| Crystal | Space group | Case | Theory | Remark | Result |
|---|---|---|---|---|---|
| freestanding ZrO2 membrane with (101) faces and 5 cation layers, derived from the tetragonal P42/nmc polymorph | - | hkl in the 3.6 × 3.6 × 5.2 Å cell setting, 1 H2O/45 Å² adsorbed on each face | one-shot HSE06 on r²SCAN+rVV10 orbitals and geometries | not checked against measurements | excess energy over the bulk monoclinic (P21/c) polymorph and free H2O molecules at 0 K 272.1 meV per cation; energy of the parent bulk crystal relative to the bulk monoclinic (P21/c) phase 96.6 meV per cation |
| zirconium carbide | #225 | ruthenium diffusion by exchange with a vacancy, Zr-site species + V_Zr pair, chemical-potential range cut off by elemental precipitation or spontaneous vacancies, stability against other compounds not imposed | PBEsol on r²SCAN geometries | the same calculation in r2SCAN missed its lab check; a lower resting form isn't counted; a lower path may be missing; diffusion in real samples may be far faster | Q with thermal equilibrium vacancies (Zr-rich limit) 10.10 eV; Q with thermal equilibrium vacancies (C-rich limit) 9.13 eV |
| amorphous In-Ga-Zn oxide (In:Ga:Zn = 2:3:1) | - | In atom (neighbours O at 2.12, 2.15, 2.17, 2.21 and 2.38 Å; H at 2.08 Å; nearest metal Ga at 2.92 Å; 2.08 Å from the defect) at an O vacancy holding one H (charge 0; as H on metal; the missing O was bonded to 2 In, 1 Ga and 1 Zn; nearest metals In at 1.9 Å, In at 2.0 Å, In at 2.6 Å, In at 2.8 Å and Ga at 3.4 Å) | r2SCAN meta-GGA | a learned potential made the glass; this form is never the stable one in HSE06 | local s spin magnetization inside the PAW sphere 0.001 electrons; p-orbital spin population in the atom's PAW sphere 0.000 electrons; on-site d spin population (PAW sphere) 0.000 electrons |
| Co(EtCp)2 adsorbed on Al/Co-terminated CoAl(110) precovered with 1.9 CH3CH(CH2)CH3 per nm² | - | slab area 1.6 × 10⁻¹⁴ cm² per cell | rev-vdW-DF2 | the program warned about an electronic state | shortest C–Co bond length between adsorbate and surface 2.09 angstrom; shortest C–Al bond length between adsorbate and surface 2.38 angstrom; shortest H–Co bond length between adsorbate and surface 1.69 angstrom; longest intra-adsorbate C-C bond length 1.53 angstrom; longest cobalt-carbon bond length in the adsorbate 2.31 angstrom; length of the C–H bond in the adsorbed state 1.19 angstrom |
| decomposition of surface-bound CF2 to surface-bound CF and fluorine adatom on Co(0001) | - | - | optB88-vdW//rev-vdW-DF2 | the same calculation in rev-vdW-DF2 missed its lab check | activation energy from the adsorbed reactant 0.19 eV |
| cleavage of iodine from surface-bound SiCl2I2, with SiCl2I and I both staying adsorbed, on Mo3Si(110) terminated by silicon | - | - | rev-vdW-DF2 | not checked against measurements | ΔE_rxn (species adsorbed separately) -0.43 eV |
| Ga2Se3 monolayer in the α-In2Se3 structural family | - | in a form with sixfold metals and the middle anion moved along a lattice vector, on the polar form's lattice | r²SCAN+rVV10 | not checked against measurements | total energy minus that of the polar structure 35.32 meV per 5-atom cell |
| GaN (wurtzite), Gd content 33.3% of cation sites | - | (0001)-oriented film at +2% biaxial strain, single Ga32Gd16N48 special quasirandom structure | HSE06 on r²SCAN+rVV10 geometries | this method missed its lab check; 4f levels left out | calculated energy gap (counting any defect levels) 2.7 eV |